| crystal | symmetry | functional | result |
|---|---|---|---|
| CaZn5Al7 | Imm2 | r2SCAN meta-GGA | unscreened free-electron (Drude) plasma energy 6.20 eV; minimum unscreened plasma energy over polarizations 6.00 eV; lowest volume plasmon energy Ep 14.13 eV; plasmonic quality factor −ε1/ε2 at 633 nm 1.2; solar absorptivity of the opaque material 17 %; luminous transmittance of a 10 nm thick film 12 % |
| Hf4Ir3Cu | Pmm2, #25 | r2SCAN meta-GGA | unscreened free-electron (Drude) plasma energy 3.31 eV; minimum unscreened plasma energy over polarizations 2.83 eV; lowest volume plasmon energy Ep 16.08 eV; solar absorptivity of the opaque material 44 %; luminous transmittance of a 10 nm thick film 24 %; spectral extent of optical hyperbolicity 0.00 eV |